DFT (r2SCAN) predicts that trirutile Li2TiF6 has a highest polar longitudinal frequency of 719 cm-1.
DFT (r2SCAN) gives tetragonal perovskite SrZrO3 a mean electronic permittivity of 4.25.
DFT (r2SCAN) predicts that CaGe2NbO7 [C2] (at 300 K) has a frequency below which heat is carried in 100 nm grains (50%) of 110 cm-1 and a frequency below which heat is carried in 100 nm grains (90%) of 352 cm-1.
DFT (r2SCAN) gives NiPdSi [P-62m] a phonon energy below which half of the resistivity at 77 K lies of 12 meV.